Calculated properties

At the HSE06 on r²SCAN geometries level, an O atom (bonded to 2 In and 1 Ga; 4.00 Å from the defect) at an O vacancy (charge 0; the missing O was bonded to 1 In and 2 Ga; nearest metals Ga at 1.5 Å, In at 1.9 Å, Ga at 2.7 Å, Zn at 3.2 Å and Zn at 3.3 Å) in amorphous InGaZnO4 of low density (4.75 g/cm³) (remark: such values missed their lab check; a learned potential made the glass) shows a ¹⁷O quadrupolar coupling constant C_Q of 4.42 MHz.